{"compound": "LaMgInSe3", "space_group": "Cmcm", "method": "r2SCAN+rVV10", "∂Eg/∂p [meV/GPa]": -172, "calculated bandgap volume deformation potential αV [eV]": 4.09, "calculated volume deformation potential of the minimum direct band gap [eV]": 2.53, "bulk modulus of elasticity [GPa]": 23.9}
{"compound": "strontium vanadium oxide (Sr16V12O39)", "space_group": "P1, triclinic", "method": "r2SCAN+U", "∂Eg/∂p [meV/GPa]": -6.6, "calculated bandgap volume deformation potential αV [eV]": 0.97, "d ln μ/d ln V of the magnetic moment μ": 0.41, "bulk modulus of elasticity [GPa]": 147}
{"compound": "ZnB2S4O16", "space_group": "P2_1/c, monoclinic", "method": "r²SCAN", "∂Eg/∂p [meV/GPa]": 68.2, "calculated bandgap volume deformation potential αV [eV]": -3.02, "calculated volume deformation potential of the minimum direct band gap [eV]": -3.02, "bulk modulus of elasticity [GPa]": 44.3}
{"compound": "rubidium iron sulfide (RbFe2S3)", "space_group": "Cmcm, orthorhombic", "method": "r²SCAN", "∂Eg/∂p [meV/GPa]": -28.3, "calculated bandgap volume deformation potential αV [eV]": 0.48, "calculated volume deformation potential of the minimum direct band gap [eV]": 0.23, "d ln μ/d ln V of the magnetic moment μ": 0.18, "bulk modulus of elasticity [GPa]": 16.8}
{"compound": "Sr2ScO3Br", "space_group": "P4/nmm", "method": "r2SCAN+rVV10", "∂Eg/∂p [meV/GPa]": 62.3, "calculated bandgap volume deformation potential αV [eV]": -3.47, "calculated volume deformation potential of the minimum direct band gap [eV]": -2.87, "bulk modulus of elasticity [GPa]": 55.8}
{"compound": "barium yttrium niobium oxide (Ba2YNbO6)", "space_group": "C2/m, monoclinic", "method": "r²SCAN", "∂Eg/∂p [meV/GPa]": 19.9, "calculated bandgap volume deformation potential αV [eV]": -2.87, "calculated volume deformation potential of the minimum direct band gap [eV]": -3.00, "bulk modulus of elasticity [GPa]": 144}
{"compound": "TlMgScCl6", "space_group": "P-31c", "method": "r2SCAN+rVV10", "∂Eg/∂p [meV/GPa]": -273, "calculated bandgap volume deformation potential αV [eV]": 5.25, "calculated volume deformation potential of the minimum direct band gap [eV]": 5.36, "bulk modulus of elasticity [GPa]": 19.2}
{"compound": "SrAgScSe3", "space_group": "C2/m", "method": "r²SCAN", "∂Eg/∂p [meV/GPa]": -33.6, "calculated bandgap volume deformation potential αV [eV]": 1.94, "calculated volume deformation potential of the minimum direct band gap [eV]": 1.76, "bulk modulus of elasticity [GPa]": 57.7}
{"compound": "magnesium niobium vanadium oxide (Mg2NbVO6)", "space_group": "R3, rhombohedral", "method": "r2SCAN+U", "∂Eg/∂p [meV/GPa]": -9.5, "calculated bandgap volume deformation potential αV [eV]": 1.74, "calculated volume deformation potential of the minimum direct band gap [eV]": 1.33, "d ln μ/d ln V of the magnetic moment μ": 0.15, "bulk modulus of elasticity [GPa]": 184}
{"compound": "barium magnesium bismuth arsenide (Ba2MgBiAs)", "space_group": "Cmc2_1, orthorhombic", "method": "r2SCAN+rVV10", "∂Eg/∂p [meV/GPa]": 55.4, "calculated bandgap volume deformation potential αV [eV]": -1.91, "calculated volume deformation potential of the minimum direct band gap [eV]": -1.91, "bulk modulus of elasticity [GPa]": 34.4}
{"compound": "CoMn2(PO4)3", "space_group": "P-1", "method": "r2SCAN+U", "∂Eg/∂p [meV/GPa]": -4.1, "calculated bandgap volume deformation potential αV [eV]": 0.59, "calculated volume deformation potential of the minimum direct band gap [eV]": 1.09, "d ln μ/d ln V of the magnetic moment μ": 0.26, "bulk modulus of elasticity [GPa]": 143}
{"compound": "Ag2Ga2TeSe3", "space_group": "C2, monoclinic", "method": "r2SCAN+rVV10", "∂Eg/∂p [meV/GPa]": 53.7, "calculated bandgap volume deformation potential αV [eV]": -3.05, "calculated volume deformation potential of the minimum direct band gap [eV]": -3.05, "bulk modulus of elasticity [GPa]": 56.7}
{"compound": "cesium copper tin fluoride (Cs2Cu3SnF12)", "space_group": "R-3m, rhombohedral", "method": "r²SCAN", "∂Eg/∂p [meV/GPa]": -7.5, "calculated bandgap volume deformation potential αV [eV]": 0.29, "calculated volume deformation potential of the minimum direct band gap [eV]": 0.22, "d ln μ/d ln V of the magnetic moment μ": -0.04, "bulk modulus of elasticity [GPa]": 38.7}
{"compound": "RbNi(CN)2Cl", "space_group": "I4/mmm", "method": "r²SCAN", "∂Eg/∂p [meV/GPa]": -120, "calculated bandgap volume deformation potential αV [eV]": 3.27, "calculated volume deformation potential of the minimum direct band gap [eV]": 2.57, "d ln μ/d ln V of the magnetic moment μ": 0.04, "bulk modulus of elasticity [GPa]": 27.3}
{"compound": "cobalt manganese selenide (Co2MnSe4)", "space_group": "Fd-3m, cubic", "method": "r²SCAN", "∂Eg/∂p [meV/GPa]": 3.7, "calculated bandgap volume deformation potential αV [eV]": -0.32, "calculated volume deformation potential of the minimum direct band gap [eV]": 0.20, "d ln μ/d ln V of the magnetic moment μ": 0.30, "bulk modulus of elasticity [GPa]": 86.5}
{"compound": "K2CaZr(C2O4)4·8H2O", "space_group": "I-4", "method": "r2SCAN+rVV10", "∂Eg/∂p [meV/GPa]": 2.5, "calculated bandgap volume deformation potential αV [eV]": -0.08, "calculated volume deformation potential of the minimum direct band gap [eV]": -0.04, "bulk modulus of elasticity [GPa]": 31.1}
{"compound": "Ba4SbAsO", "space_group": "Cmcm, orthorhombic", "method": "r2SCAN+rVV10", "∂Eg/∂p [meV/GPa]": -41.4, "calculated bandgap volume deformation potential αV [eV]": 1.67, "calculated volume deformation potential of the minimum direct band gap [eV]": 1.67, "bulk modulus of elasticity [GPa]": 40.2}
{"compound": "SrSbAsO6", "space_group": "P312", "method": "r²SCAN", "∂Eg/∂p [meV/GPa]": 54.7, "calculated bandgap volume deformation potential αV [eV]": -5.59, "calculated volume deformation potential of the minimum direct band gap [eV]": -5.85, "bulk modulus of elasticity [GPa]": 102}
{"compound": "AgSb3S5", "space_group": "C2/m, monoclinic", "method": "r²SCAN", "∂Eg/∂p [meV/GPa]": 0.4, "calculated bandgap volume deformation potential αV [eV]": -0.01, "calculated volume deformation potential of the minimum direct band gap [eV]": 0.15, "bulk modulus of elasticity [GPa]": 34.8}
{"compound": "manganese rhodium vanadium selenide (MnRhVSe4)", "space_group": "P1, triclinic", "method": "r²SCAN", "∂Eg/∂p [meV/GPa]": -34.2, "calculated bandgap volume deformation potential αV [eV]": 2.11, "calculated volume deformation potential of the minimum direct band gap [eV]": 2.29, "d ln μ/d ln V of the magnetic moment μ": 0.37, "bulk modulus of elasticity [GPa]": 61.7}
{"compound": "barium strontium titanium oxide (Ba2SrTi3O9)", "space_group": "Cmm2, orthorhombic", "method": "r²SCAN", "∂Eg/∂p [meV/GPa]": 6.0, "calculated bandgap volume deformation potential αV [eV]": -0.77, "bulk modulus of elasticity [GPa]": 127}
{"compound": "IrSbTe", "space_group": "P213", "method": "r²SCAN", "∂Eg/∂p [meV/GPa]": -16.5, "calculated bandgap volume deformation potential αV [eV]": 2.21, "calculated volume deformation potential of the minimum direct band gap [eV]": 0.43, "bulk modulus of elasticity [GPa]": 134}
{"compound": "strontium sulfide (SrS2)", "space_group": "I4/mcm, tetragonal", "method": "r²SCAN", "∂Eg/∂p [meV/GPa]": -5.5, "calculated bandgap volume deformation potential αV [eV]": 0.29, "calculated volume deformation potential of the minimum direct band gap [eV]": 0.81, "bulk modulus of elasticity [GPa]": 52.5}
{"compound": "K2Pt(NO2)4Br2", "space_group": "P2_1/c, monoclinic", "method": "r²SCAN", "∂Eg/∂p [meV/GPa]": -25.5, "calculated bandgap volume deformation potential αV [eV]": 0.47, "calculated volume deformation potential of the minimum direct band gap [eV]": -0.12, "bulk modulus of elasticity [GPa]": 18.5}